Calculated properties

Compound	System	Method	Remark	Result
OH-terminated α-cristobalite SiO₂(101) with 4.9 OH nm⁻² as single silanols	reaction O-Ge(OEt)3* + H2O → O-Ge(OH)(OEt)2* + EtOH (co-reactant's ligand exchange; following O-H* + Ge(OEt)4 → O-Ge(OEt)3* + EtOH; the grafted Ge is bonded to one O of the surface), 1.63 nm² cell	r2SCAN+rVV10	-	calculated thin-slab Eg including surface states prior to reaction 5.98 eV; calculated gap between the highest occupied and lowest unoccupied levels of the thin slab at the transition state (surface states included) 5.19 eV; calculated E_LUMO − E_HOMO of the thin slab after the step (surface states counted, any volatile product removed) 5.59 eV
Ge(100)-(2×1) fully covered by OH–Ge–Ge–H dimers, all oriented the same way within the row	etch step (*Ge)2(*GeH)Ge(OH) + H2O(g) → (*Ge)(*GeH)Ge(OH)2 + *GeH (H2O breaking the Ge-Ge back bond), at the Ge that starts bonded to O at 1.80, Ge at 2.44, Ge at 2.45 and Ge at 2.52 Å, whose 2.45 Å bond breaks, 1.28 nm² cell	HSE06-D3(BJ)//r2SCAN+rVV10	its k-points omit Γ, so the gap may be too wide	calculated Eg of the thin slab before reaction, surface states included 1.77 eV; highest occupied level of the slab relative to the vacuum level before reaction -5.31 eV; E_LUMO − E_vac of the slab before reaction -3.54 eV; calculated gap between the highest occupied and lowest unoccupied levels of the thin slab at the TS, including surface states 1.64 eV; calculated band gap of the thin slab with adsorbed products, including surface states 1.77 eV